Crystal & Symmetry & Case & Theory & Calculated minimum direct band gap [eV] \\
\hline
InGaAl2P4 & Cm, No. 8 & -3% biaxial strain in the (001) plane & SCAN & 1.959 \\